Computed values

TaS2 (R-3m) (-1.6% uniaxial strain along [1-100]) was studied in r2SCAN+D3(BJ), where its lowest optical-branch frequency at the BZ center (negative for an imaginary mode) equals 225.2 cm⁻¹.